DFT results

MoTa3As3P (Cm, No. 8), neutral V(Ta) (site 1 of 3), 24-site supercell
functional: HISS
near-Fermi-level density of states (DOS, window half-width ≈ 0.4 eV): 0.230 states/eV per atom

YSrF5 (C2/c, No. 15), H(F) (2-fold site), on 1 of 20 sublattice sites
functional: EV93
calculated largest spacing between adjacent energy levels near the Fermi level: 5.906 eV
calculated ε(lowest unoccupied) − ε(highest occupied): 5.906 eV

CrW2 (Cmcm, No. 63)
functional: MS-PBEl
near-Fermi-level density of states (DOS, window half-width ≈ 0.2 eV): 0.499 states/eV per atom

CdPbSeTe (P1, No. 1), In(Pb) (next to 3 Se), on 1 of 9 sublattice sites
functional: r2SCAN+rVV10
substitution energy: 0.3 eV

Hg2MgS3 (Imm2, No. 44), (010) facet, 18.4 Å thick
functional: GGA-PBEsol
conduction band minimum below the vacuum level: 5.2 eV

Ge3SSeTe (P1, No. 1), neutral V(Ge) (next to 2 S, 3 Se and 1 Te), 36-site supercell
functional: r²SCAN
mean radial shift ⟨Δr⟩ of the defect's first neighbours (negative if inward): 0.049 Å
maximum atomic displacement in the host lattice: 0.544 Å

Ge2TeSSe2 (P21)
functional: rev-vdW-DF2
crystal density: 4.553 g/cm³
average nearest-neighbor distance: 2.371 Å
cell parameter a: 6.609 Å
b: 7.929 Å
unit-cell edge length c: 6.777 Å
conventional unit-cell parameter β: 108.1 °

Sn2V5TiO2 (Amm2, No. 38)
functional: GGA-PBEsol
near-Fermi-level density of states (DOS, window half-width ≈ 0.4 eV): 0.812 states/eV per atom

Sn3Pt4MgCa2 (P-4m2, No. 115), neutral Sn(Pt) (site 2 of 3), 30-site supercell
functional: GGA-PBEsol
mean radial shift ⟨Δr⟩ of the defect's first neighbours (negative if inward): 0.209 Å
maximum atomic displacement in the host lattice: 0.226 Å

perovskite LuGaO3 (Pnma), (100) surface, 5.5 Å film
functional: HISS
conduction band minimum below the vacuum level: 2.6 eV

MgLaNiAl (Cmc21), (110) surface, 11.9 Å film
functional: r2SCAN-L
E_vac − EF: 4.0 eV

In4Bi3 (R-3)
functional: GGA-PBEsol
near-Fermi-level density of states (DOS, window half-width ≈ 0.4 eV): 0.487 states/eV per atom

Fe2Ag2Sr3O5S2 (I4/mmm, No. 139), neutral V(Fe), 28-site supercell
functional: r²SCAN
remark: not the ground state; doubtful: the average over energy may be far from the value at the Fermi level itself, and can even change the other way
near-Fermi-level density of states (DOS, window half-width ≈ 0.4 eV): 0.163 states/eV per atom
spin polarization P close to the Fermi level: 28.85 %

Al3CoNb2 (P6_3/mmc, No. 194)
functional: MACE-MPA-0 (machine-learned potential)
elastic modulus C44: 86.82 GPa
Voigt-Reuss-Hill Poisson ratio ν_VRH: 0.264
polycrystalline longitudinal sound velocity: 6.830 km/s
shear sound speed (polycrystalline): 3.870 km/s
elastic Debye temperature θD: 519.1 K

Cr2O3 (Immm), (010) surface, 5.8 Å film
functional: HSE
remark: not the ground state
calculated bandgap: 2.3 eV
observed: bulk Cr2O3 (R-3c): band gap = 3.3 eV (crystalline)

InCu2Sc2 (P4/mbm, No. 127), (100) facet, 3.6 Å thick
functional: r2SCAN+D3(BJ)+SOC
near-Fermi-level density of states (DOS, window half-width ≈ 0.2 eV): 1.040 states/eV per atom